DFT results

When Si(111) with top-site H termination (one H per top Si atom) and 2.6 F per nm² substituted for H (1.15 nm² cell) is calculated with r²SCAN+rVV10, the average Bader charge on added F atoms coordinated to 1 Si is -0.88 e and the average F–Si bond length of added F bonded to 1 Si is 1.615 angstrom. We ran HISS + one-dimensional multiphonon theory with HSE06 coupling on Pt at the Hf position in ordered Hf₀.₅Zr₀.₅O₂ [#7] (net spin 0 μB at charge 0 and 1 μB at charge -1) (remark: from an extrapolated curve; such values missed their lab check badly, and real capture can be far faster) and found that its direct MPE electron capture cross section at 300 K (initial charge 0) is 2.7e-17 cm². We ran r²SCAN on an O atom (bonded to 3 Ga at 1.85 to 1.91 Å) (the lower in coupling of 2 such) in Ga₂O₃ (amorphous) (defect-free, quenched sample 1) (remark: such values missed their lab check; a learned potential made the glass) and found that its ¹⁷O quadrupole coupling C_Q (eQV_zz/h) is 5.33 MHz and its quadrupolar asymmetry parameter ηQ is 0.49. We ran scalar-relativistic r²SCAN on the Al + Re system (two neutral atoms in free space) (lowest electronic state found, classical scattering by the repulsive part of the potential, Re striking Al at rest, by laboratory energy) (remark: not checked against measurements) and found that its nuclear stopping cross section at 790 eV is 679 eV Å², its nuclear stopping cross section at 2370 eV is 1240 eV Å², its nuclear stopping cross section at 7901 eV is 2120 eV Å² and its nuclear stopping cross section at 23704 eV is 3230 eV Å². When Al,Gd-codoped t-ZrO₂ (P42/nmc) with 3.12% Al and 3.12% Gd on the cation sublattice and 1.56% of O sites vacant for charge compensation (stress-free, one quasi-random Zr30AlGdO63 cell) is calculated with r²SCAN (remark: not checked against measurements; 4f levels left out), the theoretical Eg (counting any defect levels) is 4.43 eV. We ran ωB97M-V//ωB97X-D3(BJ) on the gas-phase dissociation GaMeF2⁻ → GaF2 + CH3⁻ (remark: not checked against measurements) and found that its dissociation energy at 0 K is 4.09 eV. When the band of the O-H stretch of OH bonded to three Zn (6 modes per cell) on hydroxylated wurtzite ZnO(0001), with 5.6 bridging OH per nm² (1.1 nm² cell) is calculated with GGA-PBEsol (remark: not checked against measurements; the slab has an unscreened polarization field; rough, from few k-points), the sum of the two in-plane components of the infrared intensity per cell is 2.9 km/mol. We ran r²SCAN on an In atom (bonded to 7 O; to 6 O without the defect; 2.81 Å from the defect) at interstitial H (charge -1; as a hydroxyl; nearest metals Zn at 2.4 Å, Zn at 2.5 Å, In at 2.6 Å, In at 2.6 Å and In at 2.8 Å) in a-In-Zn-O (cation ratio In:Zn = 1:2) (remark: not checked against measurements; a learned potential made the glass; it may ionize in a larger cell; metals trap two of the electrons, and in HSE06 such forms are almost never as stable as charge +1; includes a lasting rearrangement of the glass; without the cell's charged background, about 0.2 eV higher per unit of positive charge; with the core hole its sign may differ) and found that its initial-state In 1s core-level shift (CLS) from the mean In binding energy in the defect-free film is 0.03 eV and its initial-state ΔBE(In 1s) vs. the same atom without the defect is 0.03 eV. We ran vdW-DF2 on As(NMe2)3 adsorbed on bare Cu(111) (coverage 1.14 per nm², intact) and found that its shortest interfacial As-Cu bond, adsorbate As to substrate Cu is 2.77 angstrom. We ran HSE06-D3(BJ)//r²SCAN+rVV10 on the etch reaction MnCl2(s) + 2 PMe3(g) → MnCl2(PMe3)2(g) of bulk MnCl2 [R-3m] (remark: only r2SCAN+rVV10 has a lab check's verdict) and found that its ΔE_overall per atom removed is 0.17 eV. We ran rev-vdW-DF2 on SiHCl on Co/Si-terminated CoSi(100) (remark: this method missed its lab check) and found that its energy of formation from SiH₄(g), HCl(g) and H₂(g) is -1.80 eV. We ran a mean-field microkinetic model on r²SCAN+rVV10//rev-vdW-DF2 (worse than guessing on published processes) on thermal ALD of RuSi on Ru/Si-terminated CsCl-type RuSi(110) from Ru(EtCp)2, then SiH4, then H2 (doses: 10 Pa for 2 s then 100 Pa for 10 s then 100 Pa for 10 s, with 5 s purges) (remark: this model missed its lab check; growth from the precursor alone may be false; the model has no sink for the precursor's carbon, so any that stays limits growth; self-limited growth, off the film's composition, with solid SiC favoured) and found that its net Ru growth per cycle at 400 °C is 0.42 atoms/nm² and its net Si growth per cycle at 400 °C is 0.63 atoms/nm². When C-doped antipolar orthorhombic Pbca HfO₂ with 12.5% of the cation sites occupied by C (stress-free, one quasi-random Hf28C4O64 cell) is calculated with r²SCAN (remark: not checked against measurements), the shortest pseudocubic lattice parameter is 5.044 angstrom, the second-longest pseudocubic lattice parameter is 5.077 angstrom and the long-axis lattice parameter of the pseudocubic cell is 5.237 angstrom. We ran RPBE//rev-vdW-DF2 on the reaction Ti(N(CH3)2)2(NH2)* + H* → Ti(N(CH3)2)(NH2)* + HN(CH3)2* on N/Ti-terminated TiN(100) (remark: the saddle is only one stage's, and another may be higher; DFT didn't follow the whole path) and found that its activation energy relative to the separately adsorbed reactants is 1.07 eV. We ran r²SCAN+rVV10 on a C atom (in C6H17HfN2; bonded to 2 H, N and C; one of 2 alike) of the adsorbed product of the step O-Hf(NEtMe)3* → O-HfH(NEtMe)2* + MeN=CHMe (earlier: Hf(NEtMe)4 binds at O-H and loses NEtMe as HNEtMe) on hydroxylated m-HfO₂(1̄11) slab with 2.3 singly coordinated and 2.3 bridge-bonded OH groups per nm² of surface (coverage 0.76 per nm²) (remark: the product may have lower forms) and found that its internuclear distance of the carbon-hydrogen bond is 1.10 angstrom, its internuclear distance of the carbon-nitrogen bond is 1.45 angstrom, its C–C bond length is 1.52 angstrom and its height above the topmost non-hydrogen atom of the adsorbate-free surface is 3.8 angstrom. We ran LAK on r²SCAN geometries on interstitial H (charge 0; as H on metal; nearest metals Zn at 1.9 Å, Ga at 2.7 Å, Ga at 3.0 Å, Ga at 3.2 Å and Zn at 3.4 Å) in amorphous phase of In-Ga-Zn-O with 1:2:1 cation stoichiometry (remark: not checked against measurements; a learned potential made the glass; the structure isn't a minimum in HSE06; this form is never the stable one in HSE06) and found that its square root of the second central moment of the full EPR spectrum due to In, Ga and H hyperfine interactions is 20.8 mT, its RMS field spread σB of the whole In, Ga and H EPR hyperfine pattern about its center of gravity (largest single-nucleus contribution excluded) is 2.3 mT and its fractional spin participation ratio in a supercell of approximately 170 atoms is 0.019. We ran r²SCAN with semicore states on an O atom (bonded to 4 In and 1 Zn at 2.12 to 2.41 Å) in a-In-Zn-O (cation ratio In:Zn = 5:1) (defect-free, quenched sample 1) (remark: such values missed their lab check; a learned potential made the glass; the sign means little, as η is near 1) and found that its ¹⁷O quadrupole coupling C_Q (eQV_zz/h) is -1.25 MHz. When N at the O position in rhombohedral perovskite lanthanum aluminate (charge +3) is calculated with r²SCAN, the Q_O (Bader, single atom at r = 1.8 Å from the defect centre) is -0.99 e, the Q_Al (Bader, single atom at r = 1.9 Å from the defect centre) is 2.47 e, the Q_O (Bader, single atom at r = 2.1 Å from the defect centre) is -1.00 e, the ⟨q_Bader⟩ over 2 La atoms at 2.6 Å from the defect centre is 2.15 e, the Q_Al (Bader, single atom at r = 2.6 Å from the defect centre) is 2.49 e and the Q_O (Bader, single atom at r = 2.7 Å from the defect centre) is -1.58 e. We ran r²SCAN on host O atom near the interface of a-HfO₂ on a-InGa₃Zn₂O₈ (4.0 Å into the amorphous InGa3Zn2O8 from interface 2, total charge +1, reaction: O-H → H on another O, sought towards the channel's middle) (remark: one path at one site in one model; may include a change elsewhere in the stack; the products have a lower arrangement; only H's modes are counted, with one too many at the saddle; not checked against measurements) and found that its zero-point energy contribution to the forward reaction barrier for hydrogen (¹H) is -0.037 eV, its zero-point vibrational energy (ZPVE) correction to the forward barrier height, deuterium case is -0.027 eV, its ZPVE correction to the reverse reaction barrier with H is -0.030 eV, its ZPE correction to the reverse activation energy (D) is -0.021 eV, its ZPE correction to ΔE_rxn with ordinary hydrogen (protium) is -0.008 eV and its ZPE(final state) − ZPE(initial state), D isotope is -0.005 eV. When the gas-phase dissociation SnMe3(dmp)⁺ (rearranged) → SnMe3⁺ + dmp (dmp: 3-dimethylaminopropyl) is calculated with ωB97M-V//ωB97X-D3(BJ) (remark: not checked against measurements), the dissociation energy at 0 K is 2.13 eV. When the gas-phase reaction Pb(OEt)2 → Pb(OEt) + OEt is calculated with CCSD(T)//PBE0-D3(BJ) (remark: not checked against measurements), the DH_298 (bond dissociation enthalpy) is 280.4 kJ mol⁻¹. We ran rev-vdW-DF2 on the formation of MoNBr* and HBr* from Mo(HBr)NBr* on the Mo/N-terminated (001) facet of β-phase Mo₂N and found that its d(Mo–Br) at the transition state for the bond being cleaved is 3.10 angstrom, its ν_imag of the transition state (magnitude, slab frozen) is 43 cm^-1, its net atomic Bader charges summed over the adsorbate in the transition state is -0.95 e and its ZPVE correction to the forward barrier height is -0.02 eV. We ran rev-vdW-DF2 on PO* → O* + P* on Al/Rh-terminated RhAl(110) (remark: not checked against measurements) and found that its energy of reaction with all species adsorbed separately is 0.02 eV. When gaseous SeEtCl⁻ (doublet, anion of: chloro(ethyl)selenium) is calculated with ωB97X-D3(BJ), the Se–C distance (center to ligand) is 1.945 angstrom, the internuclear separation R(Se–Cl) is 2.839 angstrom and the carbon–selenium–chlorine angle is 84 °.